Simulation summary

Formula; Space group; System; Functional; CBM depth below vacuum [eV]
In2AlAs3; Imm2; (100) surface, 4.2 Å film; LDA; 3.74